Simulation summary

Compound	Case	Functional	Remark	F 1s core-level binding energy (CLBE, from the surface's pre-adsorption vacuum level, aligned to one measured peak) [eV]
OH-terminated amorphous InGaZnO₄ (6.9 OH nm⁻²)	F atom (bonded to B; one of 2 alike) of intact adsorbed BF3, at a coverage of 0.86/nm²	HSE06 ΔSCF on r2SCAN+rVV10 geometries	its lab check passed, but had no case like this; one small patch, and a learned potential made the glass; the surface is metastable, as it has a lower form; partly dissociated, with a bond stretched by over 18%; a bond of the surface opens	690.78